First-principles data

Task: estimate the PBEsol result for Ag_3 supported on CH3-passivated Si(111), every top-layer Si atom capped by a single CH3 (lowest-energy structure found, unreacted with the surface) (remark: the same calculation in r2SCAN+rVV10 missed its lab check; may include a change of the surface itself).
Answer: energy to remove one atom from the cluster as an isolated adatom 1.10 eV

Q: What does rev-vdW-DF2 give for a 3-atom Ta cluster on α-cristobalite SiO2(101) with 4.9 F per nm² (lowest form found, unreacted with the surface) (remark: the same calculation in r2SCAN+rVV10 missed its lab check; an atom lies within the surface; rests on an intact structure that is metastable against reacting with the surface; the program warned about an electronic state; the flat form isn't level)?
A: The energy to remove one atom from the cluster as an isolated adatom is 5.90 eV.

Task: estimate the r²SCAN+rVV10 result for Cu_4 cluster on 1L-WS2 (lowest-energy structure found, unreacted with the surface) (remark: this method missed its lab check; the program warned about an electronic state).
Answer: energy to remove one atom from the cluster as an isolated adatom 1.49 eV

Task: estimate the RPBE result for a 6-atom Au cluster on θ-TaN(0001), with a full layer of NH in the places of the next N (lowest form found, unreacted with the surface) (remark: the same calculation in r2SCAN+rVV10 missed its lab check; a larger cell may hold a lower, longer shape; the program warned about an electronic state; an idealized termination).
Answer: energy to remove one atom from the cluster as an isolated adatom 1.63 eV